Calculated properties

## CH2C(O)O adsorbed on the Rh(111) surface
optB88-vdW//rev-vdW-DF2 results
remark: the same calculation in rev-vdW-DF2 missed its lab check
formation energy E_f with respect to gaseous CH4, H2O and H2: 2.20 eV

## atomic N adsorbed on Ru(0001) precovered with 1.3 PhEt per nm², 1.59 nm² cell, PhEt: ethylbenzene
r²SCAN+rVV10//rev-vdW-DF2 results
remark: the same calculation in rev-vdW-DF2 missed its lab check on clean surfaces
formation energy with NH3(g) and H2(g) as reference states: -0.39 eV

## CH3C(CH)CH3 adsorbed on the Mo(110) surface
r²SCAN+rVV10//rev-vdW-DF2 results
remark: the same calculation in rev-vdW-DF2 missed its lab check
formation energy with CH4(g) and H2(g) as reference states: 2.26 eV

## oxygen vacancy occupied by two hydrogen atoms in low-density amorphous InGaZnO4 (5.53 g/cm³), mean over sites, Fermi level at the conduction band minimum, against ½O2 and ½H2
r2SCAN meta-GGA results
remark: a learned potential made the glass; not checked against measurements
charged-state formation energy (q = +2): 2.45 eV
charged-state formation energy (q = 0): 3.50 eV